[RS-DDH] ordered Cd0.25Zn0.75Se (space group Cm), Cu replacing Cd, 1 in every 4 substituted: computed gap between filled and empty levels = 0.000 eV
[PET-OMAD-S (machine-learned potential)] Sc4Ru2PdGa (space group R-3m): bulk modulus = 123 GPa